Computed values

[r2SCAN] Pt5SnP (P4/mmm): 5d orbital population per Pt atom (occupied states) = 9.0, Pt 5d-band center vs. E_F (occupied states) = -4.02 eV, 5s orbital population per Sn atom (occupied states) = 1.4, Sn 5s-band center vs. E_F (occupied states) = -8.76 eV, 5p orbital population per Sn atom (occupied states) = 2.6, Sn 5p-band center vs. E_F (occupied states) = -5.45 eV
[r2SCAN] TiVB2 (Amm2): interband imaginary permittivity ε″ at 0.5 eV = 16, interband imaginary permittivity ε″ at 0.75 eV = 17, interband imaginary permittivity ε″ at 1 eV = 22, interband imaginary permittivity ε″ at 1.25 eV = 21, interband imaginary permittivity ε″ at 1.5 eV = 24, interband imaginary permittivity ε″ at 2 eV = 19
[r2SCAN shifted to the HSE06 gap] NaMg2(SeO3)2(OH) (Pnma): photon energy at which the direct absorption coefficient reaches 1 μm⁻¹ = 6.09 eV, computed offset of the absorption onset above the band gap = 0.07 eV, photon energy at which the direct absorption coefficient reaches 10 μm⁻¹ = 6.31 eV, optical absorption coefficient for vertical transitions at a wavelength of 589 nm = 0.00 per μm, photovoltaic efficiency limit of a 0.5 μm film from direct optical transitions = 0.0 %
[r2SCAN] Mg2PdF8 (C2/m): energy above the hull (EAH) = 70 meV atom⁻¹, cohesive energy = 4.01 eV atom⁻¹, volumetric mass density = 4.01 g/cm3
[r2SCAN] Hf2Cr3Si (R-3m) (remark: With all its spins parallel, the crystal lies 4.5 meV per spin above this order in r2SCAN, which is far less than in the model. So its spins don't follow the model, and none of these values can be relied on): Weiss temperature = -580 K
[r2SCAN] Ti2Rh9Cu (P4/mmm): interband imaginary permittivity ε″ at 3 eV = 25, interband imaginary permittivity ε″ at 5 eV = 6.5
[r2SCAN] Y2ScAg (P4mm): formation energy = -0.10 eV atom⁻¹
[r2SCAN] ZrRuGa5 (P4/mmm): interband imaginary permittivity ε″ at 0.5 eV = 59, interband imaginary permittivity ε″ at 0.75 eV = 30, interband imaginary permittivity ε″ at 1 eV = 19, interband imaginary permittivity ε″ at 1.25 eV = 18, interband imaginary permittivity ε″ at 1.5 eV = 16, interband imaginary permittivity ε″ at 2 eV = 17
[r2SCAN] LaAu2Sb (Pmmn): reflectance trough wavelength = 450 nm, reflectivity at the dip = 44 %
[r2SCAN] NbPd9Au2 (P4/mmm): mean interband ε″ (800–2500 nm) = 59
[r2SCAN+rVV10] Ce3SbSe2 (P-3m1): Fermi-level DOS including spin-orbit effects = 0.61 per eV per atom
[r2SCAN+rVV10 shifted to the HSE06 gap] Tl2MgNpSe4 (P2/m): RI (long-wavelength limit) = 2.84, high-frequency dielectric constant ε_∞ = 8.08, RI at 589 nm = 3.34, double refraction at long wavelengths = 0.211, optical anisotropy Δn (589 nm) = 0.348, photon energy at which the direct absorption coefficient reaches 1 μm⁻¹ = 1.84 eV